Computed values

PBEsol ΔSCF on r2SCAN+rVV10 geometries run on dehydrated a-SiO₂ (strained, exposed Si sites, 1.4 free OH nm⁻²), C atom (in C7H6O; bonded to 3 C) of reacted benzaldehyde (inserted into a surface Si-O bond), areal coverage of 0.69 per square nanometer (remark: not checked against measurements; one small patch, and a learned potential made the glass; the surface is metastable, as it has a lower form; other products may be lower) finished: core-level C 1s binding-energy shift (relative to C bonded to 3 C in gaseous benzaldehyde) = -0.86 eV
r2SCAN ΔSCF on r2SCAN+rVV10 geometries run on bare (0001)-oriented ruthenium surface, C atom (bonded to 2 H, C and Si) of intact adsorbed Si(nPr)Cl3, areal coverage of 0.99 per square nanometer (remark: not checked against measurements; at best metastable, as a reacted form is lower) finished: core-level C 1s binding-energy shift (relative to C bonded to 2 H, C and Si in gaseous Si(nPr)Cl3, after adding the adsorbate-free surface's work function) = -0.98 eV, initial-state part of the C 1s shift (relative to C bonded to 2 H, C and Si in gaseous Si(nPr)Cl3, after adding the adsorbate-free surface's work function) = 1.15 eV, final-state (screening) part of the C 1s shift (relative to C bonded to 2 H, C and Si in gaseous Si(nPr)Cl3, after adding the adsorbate-free surface's work function) = -2.13 eV
r2SCAN ΔSCF on r2SCAN+rVV10 geometries run on dimerized Si(100) (2×1) with a monolayer of Cl, one on each dimer atom, C atom (in C6H10; bonded to 2 C, and to Cl of the surface) of reacted 3-hexyne (turned into C6H10Cl (with Cl from the slab, on Si)), areal coverage of 0.85 per square nanometer (remark: not checked against measurements; other products may be lower) finished: core-level C 1s binding-energy shift (relative to C bonded to 2 C in gaseous hexyne) = 0.97 eV, initial-state part of the C 1s shift (relative to C bonded to 2 C in gaseous hexyne) = 3.40 eV, final-state (screening) part of the C 1s shift (relative to C bonded to 2 C in gaseous hexyne) = -2.43 eV
PBEsol ΔSCF on r2SCAN+rVV10 geometries run on hydroxylated α-Al₂O₃(0001) surface with 15.3 bridging OH groups per nm², C atom (in CH3; bonded to 3 H, and to O of the surface) of reacted CH2 (turned into CH3 (with H from the slab, on O)), areal coverage of 0.73 per square nanometer (remark: not checked against measurements; other products may be lower) finished: core-level C 1s binding-energy shift (relative to C bonded to 4 H in gaseous CH4) = -0.62 eV
r2SCAN ΔSCF on r2SCAN+rVV10 geometries run on bare (110)-oriented molybdenum surface, C atom (bonded to H and 2 C, and to Mo of the surface; C-C 1.43 to 1.46 Å, C-surface Mo 2.21 Å; one of 3 alike) of intact adsorbed benzene, areal coverage of 0.89 per square nanometer (remark: not checked against measurements) finished: core-level C 1s binding-energy shift (relative to C bonded to H and 2 C in gaseous C6H6, after adding the adsorbate-free surface's work function) = -1.73 eV, initial-state part of the C 1s shift (relative to C bonded to H and 2 C in gaseous C6H6, after adding the adsorbate-free surface's work function) = 1.21 eV, final-state (screening) part of the C 1s shift (relative to C bonded to H and 2 C in gaseous C6H6, after adding the adsorbate-free surface's work function) = -2.94 eV
PBEsol ΔSCF on r2SCAN+rVV10 geometries run on amorphous HfO2 with 6.7 OH per nm², C atom (bonded to 3 H and C) of intact adsorbed MeCHO, coverage 0.84 per nm² (remark: not checked against measurements; one small patch, and a learned potential made the glass; a bond of the surface opens) finished: core-level C 1s binding-energy shift (relative to C bonded to 3 H and C in gaseous MeCHO) = -1.93 eV
r2SCAN ΔSCF on r2SCAN+rVV10 geometries run on clean (101̄0) surface of AlN, C atom (in C2H3O2; bonded to 3 H and C) of reacted acetic acid (split into C2H3O2 (on Al) and H (on N)), areal coverage of 1.08 per square nanometer (remark: not checked against measurements; other products may be lower) finished: core-level C 1s binding-energy shift (relative to C bonded to 3 H and C in gaseous AcOH) = -0.69 eV, initial-state part of the C 1s shift (relative to C bonded to 3 H and C in gaseous AcOH) = 0.48 eV, final-state (screening) part of the C 1s shift (relative to C bonded to 3 H and C in gaseous AcOH) = -1.17 eV